DFT results

* 1L-CH/1L-In2Se3-tet: r2SCAN+rVV10 E_bind 12.0 meV Å⁻², interlayer spacing 2.78 Å, interface dipole -0.0562 eV
* 1L-PbBi2Te4/1L-zirconium nitride chloride: r2SCAN+rVV10 E_bind 12.2 meV Å⁻², interlayer spacing 3.58 Å, interface dipole 0.0717 eV
* MoS2 on BiTeCl: r2SCAN+rVV10 E_bind 12.3 meV Å⁻², interlayer spacing 3.30 Å, interface dipole 0.0275 eV
* 1L-tungsten diselenide/1L-bismuth oxybromide: r2SCAN+rVV10 E_bind 13.8 meV Å⁻², interlayer spacing 3.53 Å, interface dipole 0.0392 eV
* 1L-molybdenum ditelluride/1L-In2Se3-up: r2SCAN+rVV10 (remark: unreliable, as it has next to no gap) E_bind 15.7 meV Å⁻², interlayer spacing 3.66 Å, interface dipole -0.559 eV
* 1L-W0.5Mo0.5S2/1L-tungsten ditelluride: r2SCAN+rVV10 E_bind 17.7 meV Å⁻², interlayer spacing 3.64 Å, interface dipole 0.103 eV
* SrFI on GaS: r2SCAN+rVV10 E_bind 10.1 meV Å⁻², interlayer spacing 3.68 Å, interface dipole -0.0264 eV
* 1L-scandium oxybromide/1L-antimony telluride: r2SCAN+rVV10 E_bind 10.8 meV Å⁻², interlayer spacing 3.60 Å, interface dipole -0.0656 eV
* Sb2Te3 on Bi2Te3: r2SCAN+rVV10 E_bind 14.8 meV Å⁻², interlayer spacing 3.56 Å, interface dipole -0.0243 eV
* 1L-molybdenum disulfide/1L-W0.75Mo0.25Se2: r2SCAN+rVV10 E_bind 17.6 meV Å⁻², interlayer spacing 3.47 Å, interface dipole 0.0563 eV
* BiTeI on SnS2: r2SCAN+rVV10 E_bind 11.1 meV Å⁻², interlayer spacing 3.57 Å, interface dipole -0.0399 eV
* 1L-gallium selenide/1L-MoTeS: r2SCAN+rVV10 E_bind 14.9 meV Å⁻², interlayer spacing 3.37 Å, interface dipole -0.105 eV